Simulation summary

## gas-phase insertion Pt(CH3)3Cp + SiHCl → Pt(SiHClCH3)(CH3)2Cp
PBE0-D3(BJ)//ωB97X-D3(BJ) results
remark: the same calculation in ωB97M-V missed its lab check on transition metals' reaction enthalpies
reaction enthalpy at 298 K: -347.6 kJ/mol

## insertion channel of the gas-phase SiF2 + B(CH3)3 reaction leading to CH3B(CH3)SiF2CH3
CCSD(T)//ωB97X-D3(BJ) results
reaction enthalpy at 298 K: -116.8 kJ/mol

## gas-phase abstraction Cu(P(CH3)3)Cp + O → Cu(P(CH2)(CH3)2)Cp + OH
PBE0-D3(BJ)//ωB97X-D3(BJ) results
remark: the same calculation in ωB97M-V missed its lab check on transition metals' reaction enthalpies
reaction enthalpy at 298 K: -18.1 kJ/mol

## bimolecular gas-phase addition step HI + CrO2Cl2 → CrO(OH)Cl2I
PW6B95-D3(BJ)//ωB97X-D3(BJ) results
remark: not checked against measurements; hybrids probably favor this open-shell state too much
reaction enthalpy at 298 K: -52.4 kJ/mol

## MoCl4 + Si2Cl6 → Mo(SiCl3)Cl3 + SiCl4 (silylation, gas phase)
PW6B95-D3(BJ)//ωB97X-D3(BJ) results
remark: not checked against measurements
reaction enthalpy at 298 K: -16.9 kJ/mol

## the gas-phase oxidative addition Mo(EtCp)2 + SiH4 → MoH(EtCp)2(SiH3)
r²SCAN-D4//ωB97X-D3(BJ) results
remark: the same calculation in ωB97M-V missed its lab check on transition metals' reaction enthalpies
reaction enthalpy at 298 K: -144.1 kJ/mol

## gas-phase ligand-exchange reaction Ta(CH3)2Cl3 + Al(CH3)3 → Ta(CH3)3Cl2 + Al(CH3)2Cl
r²SCAN-D4//ωB97X-D3(BJ) results
remark: not checked against measurements
reaction enthalpy at 298 K: -17.7 kJ/mol

## the gas-phase ligand exchange WBr5 + AlCl3 → WBr4Cl + AlBrCl2
r²SCAN-D4//ωB97X-D3(BJ) results
remark: not checked against measurements; strong spin-orbit coupling is left out
reaction enthalpy at 298 K: 1.0 kJ/mol

## insertion channel of the gas-phase GeH2 + HfF4 reaction leading to Hf(GeH2F)F3
ωB97M-V//ωB97X-D3(BJ) results
remark: this method missed its lab check on transition metals' reaction enthalpies; the bond is only partly broken in the product
reaction enthalpy at 298 K: -55.6 kJ/mol
Gibbs energy of reaction at 100 °C and 1 bar: -3.6 kJ/mol
Gibbs energy of reaction at 200 °C and 1 bar: 10.8 kJ/mol
Gibbs energy of reaction at 300 °C and 1 bar: 25.1 kJ/mol
Gibbs energy of reaction at 400 °C and 1 bar: 39.3 kJ/mol

## gas-phase formation of VO(HCOO)Cl2 and HCl from VOCl3 and HCOOH by protonolysis
PW6B95-D3(BJ)//ωB97X-D3(BJ) results
remark: the same calculation in ωB97M-V missed its lab check on transition metals' reaction enthalpies
reaction enthalpy at 298 K: 24.3 kJ/mol

## the gas-phase protolysis IrF6 + (CH3)2NNH2 → Ir(CH3N(CH3)NH)F5 + HF
PW6B95-D3(BJ)//ωB97X-D3(BJ) results
remark: the same calculation in ωB97M-V missed its lab check on transition metals' reaction enthalpies; spin-contaminated; strong spin-orbit coupling is left out
reaction enthalpy at 298 K: -262.2 kJ/mol

## gas-phase insertion Pt(MeCp)(CH3)3 + GeH2 → Pt(GeH2CH3)(MeCp)(CH3)2
ωB97M-V//ωB97X-D3(BJ) results
remark: this method missed its lab check on transition metals' reaction enthalpies
reaction enthalpy at 298 K: -260.8 kJ/mol
Gibbs energy of reaction at 100 °C and 1 bar: -197.7 kJ/mol
Gibbs energy of reaction at 200 °C and 1 bar: -181.0 kJ/mol
Gibbs energy of reaction at 300 °C and 1 bar: -164.5 kJ/mol
Gibbs energy of reaction at 400 °C and 1 bar: -148.2 kJ/mol